Calculated properties

formula & symmetry & method & remark & mixing energy relative to MgTe and HgTe in the F-43m structure [meV atom⁻¹] \\
\hline
ordered Mg0.5Hg0.5Te & P-4m2 & HSE03 & doubtful: it includes the strain energy of another functional's geometry & 9.521 \\